tetragonal dipotassium pentafluoroaluminate (K₂AlF₅) in P4/mmm
functional: r²SCAN + spin-orbit coupling
spin splitting ΔEVB: 0.00 meV
valence-band linear Rashba/Dresselhaus spin-splitting coefficient: 0.00 eV Å
conduction-band spin splitting: 0.00 meV
k-linear conduction-band spin-splitting coefficient: 0.00 eV Å

trigonal CaCl₆MgSn in P3̄1c
functional: r²SCAN+rVV10
average volume per atom: 26.1 A^3/atom

trigonal Br₆KLaMg in P3̄1c
functional: r²SCAN+rVV10
average volume of potassium atoms by Bader partitioning: 22.1 Å³
average volume of lanthanum atoms by Bader partitioning: 21.9 Å³
average volume of magnesium atoms by Bader partitioning: 6.0 Å³
average volume of bromine atoms by Bader partitioning: 42.8 Å³

orthorhombic silicon(IV) oxide (SiO₂) in Pna2₁
functional: r2SCAN
hole effective mass along b: 2.3 m0
mh* along a: 2.5 m0
m*h,∥c: 6.3 m0

Cu2BeSnS4 in I-42m
functional: r2SCAN
electron DOS mass mde: 0.20 m0
CB effective density of states at 300 K: 2.2e+18 cm⁻³
splitting between the lowest and second-lowest conduction bands: 1.41 eV
hole effective mass mp*: 0.75 m0
valence-band density-of-states effective mass: 1.5 m0
effective valence band density of states (300 K): 4.7e+19 cm⁻³

orthorhombic AuIn₄PtSr₂ in Amm2
functional: r2SCAN
remark: metallic, and in good metals electrons carry most of the heat
B/G: 1.96
longitudinal speed of sound: 3.27 km/s
shear wave velocity: 1.80 km/s
average elastic wave velocity vm: 2.01 km/s
T_Debye: 204 K
κph,min: 0.45 W/mK

monoclinic Pt₅S₆Tl₂ in P2₁/c
functional: r2SCAN
occupied S 3p band center relative to the valence band maximum: -3.87 eV

tetragonal H₅PtRb₃ in P4/mbm
functional: r2SCAN
computed electronic band gap: 3.03 eV

Pd2ZrGa in P63/mmc
functional: r2SCAN
remark: metallic, and in good metals electrons carry most of the heat
electronic contribution to the thermal conductivity at 300 K (Wiedemann–Franz law): 26 W/mK
B/G: 3.16
longitudinal speed of sound: 5.00 km/s
shear wave velocity: 2.36 km/s
average elastic wave velocity vm: 2.66 km/s
T_Debye: 307 K
κph,min: 0.82 W/mK

Ca2AlCrO5 in Ima2
functional: r²SCAN+U
hole effective mass along b: 2.1 m0
m*h,∥c: 2.1 m0

orthorhombic O₇SbTl₃ in Cmcm
functional: r2SCAN
plasma frequency ωp: 0.74 eV
Fermi velocity vF (rms): 2.96 ×10⁵ m/s
ρλ: 411 ×10⁻¹⁶ Ω m²
ωp,min: 0.70 eV
largest principal value of ωp: 0.77 eV
ρ0λ along the best axis: 296 ×10⁻¹⁶ Ω m²

trigonal FrCm(SO₄)₂ in P3̄
functional: r2SCAN
Vzz(Fr): 12.6 ×10²¹ V/m²
η of the EFG at Fr: 0.00
Vzz(S): -2.89 ×10²¹ V/m²
η of the EFG at S: 0.00
absolute value of eQV_zz/h at the sulfur nucleus: 4.85 MHz
highest S NQR frequency: 2.42 MHz